{"compound": "LiZnP", "space_group": "#216", "method": "GGA-PBE", "ΔE_f [eV atom⁻¹]": -0.57}
{"compound": "Ta₆CN₂", "space_group": "#162", "system": "neutral N-site vacancy (VN), 27-atom cell", "method": "GGA-PBE", "near-Fermi-level density of states (DOS, window half-width ≈ 0.4 eV) [states/eV per atom]": 0.452}
{"compound": "Bi₂InSbTe₆", "space_group": "#6", "system": "sheet, 2 layers", "method": "RPBE+D3", "remark": "doubtful", "ionization potential (IP) [eV]": 5.19}
{"compound": "TaW₂", "space_group": "#69", "system": "neutral Ta-site vacancy (VTa), under -1.2% of biaxial strain in the (001) plane ({110} on the underlying cubic axes), 36-atom cell", "method": "GGA-PBE", "average displacement of first-nearest-neighbor atoms away from the defect site [angstrom]": -0.037, "largest displacement of a host atom [angstrom]": 0.117}
{"compound": "TiSiO4", "space_group": "P2", "system": "neutral Ti vacancy (site 2 of 3), 36-atom cell, from the pure elements", "method": "SevenNet-0 (machine-learned potential)", "E_form [eV]": 14.55}
{"compound": "In₃As₂Sb", "space_group": "#6", "system": "Ge on the Sb site (GeSb) (site 1 of 2), 1 in 4", "method": "r²SCAN", "substitutional energy [eV]": 0.87}
{"compound": "Bi₃SbTe₆", "space_group": "#8", "system": "sheet, 1 layer", "method": "PBE+D3(BJ)", "ionization potential (IP) [eV]": 5.22}
{"compound": "Ta₂O₅", "space_group": "#55", "method": "GGA-PBEsol", "a-axis lattice constant [angstrom]": 5.703, "b [angstrom]": 11.96, "unit-cell edge length c [angstrom]": 3.572}
{"compound": "Ga₅AlAs₆", "space_group": "#21", "method": "GGA-PBE", "a-axis lattice constant [angstrom]": 5.763, "b [angstrom]": 17.29, "unit-cell edge length c [angstrom]": 5.763}
{"compound": "Hf₂N₂S", "space_group": "#194", "method": "revPBE", "electron effective mass m* [m0]": 0.44}
{"compound": "HfMoN2", "space_group": "P-6m2", "system": "(11-20) surface, 8.9 Å film", "method": "GGA-PBE", "average distance from each atom to its closest neighbor [angstrom]": 2.124, "film thickness (nucleus to nucleus) [angstrom]": 7.587, "shortest nearest-neighbor distance [angstrom]": 2.019}
{"compound": "TiGe₂SiO₈", "space_group": "#59", "method": "HSE", "calculated bandgap energy [eV]": 3.46}
{"compound": "Ge-I (111) surface", "system": "6.7 Å film, hydrogen-capped", "method": "GGA-PBEsol", "ionization potential (IP) [eV]": 4.63}
{"compound": "SnSi₇", "space_group": "#156", "system": "neutral Si-site vacancy (VSi) (site 3 of 7), 32-atom cell", "method": "GFN1-xTB (tight binding)", "near-Fermi-level density of states (DOS, window half-width ≈ 0.4 eV) [states/eV per atom]": 0.240}
{"compound": "1T-LiTiS₂ (101̄0) surface", "system": "11.7 Å film", "method": "GGA-PBEsol", "surface formation energy [J m⁻²]": 0.68}
{"compound": "trigonal Te", "space_group": "#152", "system": "neutral O interstitial (Oᵢ), 27-atom cell", "method": "PBE+D3(BJ)", "largest displacement of a host atom [angstrom]": 0.415}